DFT results

Formula  Space group  Method  Result
Nb14FeIr  P4/mmm  r²SCAN + spin-orbit coupling  μ_orb of Fe (spins ∥ c) 0.061 μ_B; orbital magnetic moment of iron with spins along [110] 0.063 μ_B; orbital magnetic moment of iridium with spins along [110] 0.013 μ_B
CrNi6Zn  P4/mmm  r²SCAN + spin-orbit coupling  μ_orb of Cr (spins ∥ c) 0.006 μ_B; mL(Cr) with spins along the a direction 0.002 μ_B
CrNaFr2H6  P-3m1, no. 164  r²SCAN + spin-orbit coupling  local orbital moment on Cr with [0.05 0.11 1] as the spin quantisation axis -0.027 μ_B; mL(Cr) with spins along the a direction -0.020 μ_B
CrAgSe2  R3m, no. 160  r²SCAN + spin-orbit coupling  μ_orb of Cr (spins ∥ c) 0.003 μ_B; mL(Cr) with spins along the a direction -0.007 μ_B
FeLi4GeO6  C2, no. 5  r²SCAN + spin-orbit coupling  orbital magnetic moment of iron with spins along [101] 0.007 μ_B; Fe orbital moment for magnetization along the b axis 0.006 μ_B
TlMnCl3  Pnma  r²SCAN + spin-orbit coupling  μ_orb of Mn (spins ∥ c) 0.005 μ_B; Mn orbital moment for magnetization along the b axis 0.005 μ_B
Ni2Cr  I4/mmm, no. 139  r²SCAN + spin-orbit coupling  μ_orb of Cr (spins ∥ c) -0.007 μ_B; orbital magnetic moment of chromium with spins along [1 −1 0] 0.004 μ_B
RhNi2Fe  I4/mmm, no. 139  r²SCAN + spin-orbit coupling  μ_orb of Fe (spins ∥ c) 0.053 μ_B; μ_orb of Rh (spins ∥ c) 0.058 μ_B; mL(Fe) with spins along the a direction 0.058 μ_B; mL(Rh) with spins along the a direction 0.061 μ_B
Ni2In-type MnFeGe  P63/mmc  r²SCAN + spin-orbit coupling  μ_orb of Mn (spins ∥ c) 0.028 μ_B; μ_orb of Fe (spins ∥ c) 0.061 μ_B; mL(Mn) with spins along the a direction 0.024 μ_B; mL(Fe) with spins along the a direction 0.052 μ_B
FeMgAc2O6  C2/m, no. 12  r²SCAN + spin-orbit coupling  local orbital moment on Fe with [0.74 0 1] as the spin quantisation axis 0.006 μ_B; local orbital moment on Fe with [−0.21 0 1] as the spin quantisation axis 0.020 μ_B
GdB3O6  C2/c  r²SCAN + spin-orbit coupling  local orbital moment on Gd with [1 0 0.92] as the spin quantisation axis 0.014 μ_B; μ_orb of Gd (spins ∥ c) 0.014 μ_B
Pt9FeTi2  P4/mmm, no. 123  r²SCAN + spin-orbit coupling  mL(Fe) with spins along the a direction 0.056 μ_B; μ_orb of Fe (spins ∥ c) 0.054 μ_B
NiFeMn2  P4mm, no. 99  r²SCAN + spin-orbit coupling  μ_orb of Fe (spins ∥ c) 0.046 μ_B; mL(Fe) with spins along the a direction 0.048 μ_B
GeV4Se4S4  F-43m, no. 216  r²SCAN + spin-orbit coupling  mL(Se) with spins along the a direction 0.007 μ_B; Se orbital moment for magnetization along the b axis 0.010 μ_B
CrMnLiF6  P-31c, no. 163  r²SCAN + spin-orbit coupling  μ_orb of Mn (spins ∥ c) 0.002 μ_B; orbital magnetic moment of manganese with spins along [1 −1 0] 0.002 μ_B
Ag2TcI6  R-3  r²SCAN + spin-orbit coupling  local orbital moment on Tc with [−0.79 1 0.42] as the spin quantisation axis 0.122 μ_B; local orbital moment on I with [−0.79 1 0.42] as the spin quantisation axis 0.012 μ_B; local orbital moment on Tc with [1 0.93 0] as the spin quantisation axis 0.123 μ_B; local orbital moment on I with [1 0.93 0] as the spin quantisation axis -0.003 μ_B
GaMnCu2Se4  I-4, no. 82  r²SCAN + spin-orbit coupling  μ_orb of Mn (spins ∥ c) 0.015 μ_B; mL(Mn) with spins along the a direction 0.018 μ_B; mL(Se) with spins along the a direction 0.006 μ_B
Al5Mn  P-62m, no. 189  r²SCAN + spin-orbit coupling  μ_orb of Mn (spins ∥ c) 0.019 μ_B; orbital magnetic moment of manganese with spins along [120] 0.017 μ_B
PtCrZr2  P4/mmm, no. 123  r²SCAN + spin-orbit coupling  mL(Zr) with spins along the a direction -0.008 μ_B; mL(Cr) with spins along the a direction -0.005 μ_B; mL(Pt) with spins along the a direction 0.000 μ_B
Ba2MnPtO6  P-3m1  r²SCAN + spin-orbit coupling  μ_orb of Mn (spins ∥ c) 0.000 μ_B
Ni6CrNb  Pmm2, no. 25  r²SCAN + spin-orbit coupling  Cr orbital moment for magnetization along the b axis 0.012 μ_B; μ_orb of Cr (spins ∥ c) 0.002 μ_B
Mn2CaO6  C2/m, no. 12  r²SCAN + spin-orbit coupling  local orbital moment on Mn with [0.04 0 1] as the spin quantisation axis -0.014 μ_B; local orbital moment on Mn with [1 0 −0.02] as the spin quantisation axis -0.014 μ_B
Fe9Mo2Hf  R-3m, no. 166  r²SCAN + spin-orbit coupling  μ_orb of Hf (spins ∥ c) -0.033 μ_B; μ_orb of Mo (spins ∥ c) 0.005 μ_B; mL(Hf) with spins along the a direction -0.032 μ_B; mL(Mo) with spins along the a direction 0.007 μ_B
CoLaCa2Ba  P4/mmm, no. 123  r²SCAN + spin-orbit coupling  μ_orb of Ba (spins ∥ c) 0.000 μ_B; μ_orb of La (spins ∥ c) -0.004 μ_B; mL(Ba) with spins along the a direction -0.005 μ_B; mL(La) with spins along the a direction 0.003 μ_B
Fe6MnTi5  Immm, no. 71  r²SCAN + spin-orbit coupling  Mn orbital moment for magnetization along the b axis 0.008 μ_B; mL(Mn) with spins along the a direction 0.008 μ_B
FeMnTa6  I4/mmm, no. 139  r²SCAN + spin-orbit coupling  μ_orb of Mn (spins ∥ c) -0.003 μ_B
RhNi2FeN  P4/mmm, no. 123  r²SCAN + spin-orbit coupling  mL(Rh) with spins along the a direction 0.096 μ_B
Mn3ScB2  P6/mmm, no. 191  r²SCAN + spin-orbit coupling  μ_orb of Sc (spins ∥ c) 0.003 μ_B; μ_orb of Mn (spins ∥ c) 0.013 μ_B; mL(Sc) with spins along the a direction 0.000 μ_B; mL(Mn) with spins along the a direction 0.010 μ_B
Mn2PtTe6  P-31m  r²SCAN + spin-orbit coupling  μ_orb of Pt (spins ∥ c) 0.002 μ_B; μ_orb of Te (spins ∥ c) 0.026 μ_B; orbital magnetic moment of platinum with spins along [1 −1 0] -0.009 μ_B; orbital magnetic moment of tellurium with spins along [1 −1 0] 0.022 μ_B
CrNbGe  Pnma, no. 62  r²SCAN + spin-orbit coupling  μ_orb of Cr (spins ∥ c) -0.008 μ_B; mL(Cr) with spins along the a direction -0.007 μ_B
CrAlSe3  P21/m, no. 11  r²SCAN + spin-orbit coupling  Cr orbital moment for magnetization along the b axis -0.002 μ_B; local orbital moment on Cr with [−0.41 0 1] as the spin quantisation axis -0.002 μ_B
ScFePd6  P4/mmm  r²SCAN + spin-orbit coupling  μ_orb of Sc (spins ∥ c) 0.003 μ_B; μ_orb of Fe (spins ∥ c) 0.060 μ_B; mL(Sc) with spins along the a direction 0.000 μ_B; mL(Fe) with spins along the a direction 0.057 μ_B